First-principles data

| formula | symmetry | system | method | calculated VBM–CBM gap [eV] |
|---|---|---|---|---|
| B3PAsSb | P3m1 | -0.8% uniaxial strain along [0001] | PBEsol+D3(BJ) | 0.47 |
| AlB2As3 | Imm2 | - | DFT-PBEsol | 0.33 |